Mg4Y3Cu2 (C2/m) | PET-OMAD-S (machine-learned potential) | lowest optical phonon at the zone centre (negative if imaginary) 62.60 cm⁻¹
Hf3WC4 (C2/m) | PET-OMAD-S (machine-learned potential) | lowest optical phonon at the zone centre (negative if imaginary) 106.4 cm⁻¹
ordered Mg0.2Hg0.8Se (I-4m2) | PET-MAD-S 1.6+D3(BJ) (machine-learned potential) | lowest optical phonon at the zone centre (negative if imaginary) 17.21 cm⁻¹
TlAsTe2 (R3m) | PET-OMat-S (machine-learned potential) | lowest optical phonon at the zone centre (negative if imaginary) 40.38 cm⁻¹
TaPt2 (Pnma) | PBEsol | lowest optical phonon at the zone centre (negative if imaginary) 77.52 cm⁻¹
CaOBr (C2/m) | rVV10 | lowest optical phonon at the zone centre (negative if imaginary) 60.59 cm⁻¹
Zr4IrPt (P4/mcc) | PET-MAD-S 1.6 (machine-learned potential) | lowest optical phonon at the zone centre (negative if imaginary) 67.64 cm⁻¹
HgZn4S2Te3 (Cm) | Stillinger-Weber (force field) | lowest optical phonon at the zone centre (negative if imaginary) 53.91 cm⁻¹
Sr2Sn2Bi (Cmmm) | PBEsol | lowest optical phonon at the zone centre (negative if imaginary) 17.96 cm⁻¹
HgBi2 (P-3m1) | PET-MAD-S 1.6 (machine-learned potential) | lowest optical phonon at the zone centre (negative if imaginary) 50.07 cm⁻¹
Al2SiSe (I-42d) | SevenNet-l3i5 (machine-learned potential) | lowest optical phonon at the zone centre (negative if imaginary) 92.50 cm⁻¹
Ta3TiVC5 (I4mm) | PBEsol | lowest optical phonon at the zone centre (negative if imaginary) 96.11 cm⁻¹